First-principles data

According to HSE06, an aluminum substitutional complexed with a sulfur substitutional in c-elemental silicon has an association energy for Al(Si)^{-1} + S(Si)^{+2} -> (Al(Si)–S(Si))^{+1} (isolated defects minus complex) of 1.62 eV and an association energy for Al(Si)^{-1} + S(Si)^{+1} -> (Al(Si)–S(Si))^{0} (isolated defects minus complex) of 1.24 eV. At the HSE06 level, Be on Ga's site next to interstitial Ga in beta-Ga2O3 (C2/m) (remark: Be_Ga–Ga_i(+2) has rearranged away from the named sites) shows an association energy for Be(Ga)^{-1} + Ga(i)^{+3} -> (Be(Ga)–Ga(i))^{+2} (isolated defects minus complex) of 3.07 eV. At the HSE06 level, tantalum substituting for zirconium complexed with a zirconium vacancy defect in m-zirconium(IV) oxide (remark: v_Zr can rearrange into a lower defect) shows an association energy for Ta(Zr)^{+1} + Vac(Zr)^{-4} -> (Ta(Zr)–Vac(Zr))^{-3} (isolated defects minus complex) of 1.04 eV. At the r2SCAN level, interstitial H next to interstitial N in wurtzite AlN (P63mc) shows an association energy for H(i)^{+1} + N(i)^{+1} -> (H(i)–N(i))^{+2} (isolated defects minus complex) of -0.26 eV, an association energy for H(i)^{+1} + N(i)^{0} -> (H(i)–N(i))^{+1} (isolated defects minus complex) of 1.54 eV, an association energy for H(i)^{+1} + N(i)^{-1} -> (H(i)–N(i))^{0} (isolated defects minus complex) of 2.30 eV and an association energy for H(i)^{-1} + N(i)^{-1} -> (H(i)–N(i))^{-2} (isolated defects minus complex) of 0.00 eV. According to HSE06, carbon substituting for gallium complexed with sulfur substituting for nitrogen in α-gallium mononitride (remark: the host may rearrange around C_Ga–S_N(0)) has an association energy for Fermi level at the conduction band minimum (isolated defects minus complex) of 1.34 eV and an association energy for neutral pair from neutral constituents (isolated defects minus complex) of 1.34 eV. According to r2SCAN, tellurium substituting for antimony complexed with zinc substituting for gallium in zinc-blende gallium(III) antimonide (F-43m, cubic) has an association energy for Te(Sb)^{+1} + Zn(Ga)^{-1} -> (Te(Sb)–Zn(Ga))^{0} (isolated defects minus complex) of 0.41 eV. According to HSE06, strontium substituting for hafnium complexed with tantalum substituting for hafnium in ferroelectric orthorhombic hafnium(IV) oxide has an association energy for Sr(Hf)^{-2} + Ta(Hf)^{+1} -> (Sr(Hf)–Ta(Hf))^{-1} (isolated defects minus complex) of 0.53 eV and an association energy for Sr(Hf)^{-2} + Ta(Hf)^{0} -> (Sr(Hf)–Ta(Hf))^{-2} (isolated defects minus complex) of 0.22 eV. At the PBE0 level, tantalum substituting for tin complexed with a tin vacancy defect in rutile tin(IV) oxide (P42/mnm, tetragonal) (remark: Ta_Sn–v_Sn can rearrange into a lower defect; v_Sn can rearrange into a lower defect) shows an association energy for Ta(Sn)^{+1} + Vac(Sn)^{-3} -> (Ta(Sn)–Vac(Sn))^{-2} (isolated defects minus complex) of 2.75 eV. At the HSE06 level, gallium substituting for silicon complexed with phosphorus substituting for germanium in zinc-blende SiGe (compositionally ordered alloy) shows an association energy for Fermi level at the valence band maximum (isolated defects minus complex) of 0.68 eV, an association energy for Fermi level in the middle of the gap (isolated defects minus complex) of 0.68 eV, an association energy for Fermi level at the conduction band minimum (isolated defects minus complex) of 0.68 eV and an association energy for neutral pair from neutral constituents (isolated defects minus complex) of 1.78 eV. According to HSE06, an aluminum substitutional complexed with an arsenic substitutional in diamond (carbon) has an association energy for Fermi level at the valence band maximum (isolated defects minus complex) of 0.30 eV, an association energy for Fermi level in the middle of the gap (isolated defects minus complex) of -0.36 eV, an association energy for Fermi level at the conduction band minimum (isolated defects minus complex) of -0.57 eV and an association energy for neutral pair from neutral constituents (isolated defects minus complex) of 3.86 eV. According to HSE06, aluminum substituting for indium complexed with magnesium substituting for indium in bixbyite diindium trioxide (Ia-3, cubic) (remark: the host may rearrange around Al_In–Mg_In(+2); the host may rearrange around Mg_In(+1)) has an association energy for Fermi level at the host's own trapped hole's level (isolated defects minus complex) of 0.08 eV. At the PBE0 level, carbon substituting for silicon complexed with an oxygen vacancy defect in low quartz (silicon(IV) oxide) (remark: some electrons of C_Si(-2) may be the host's own; the host may rearrange around C_Si(-2)) shows an association energy for C(Si)^{-2} + Vac(O)^{0} -> (C(Si)–Vac(O))^{-2} (isolated defects minus complex) of 1.62 eV.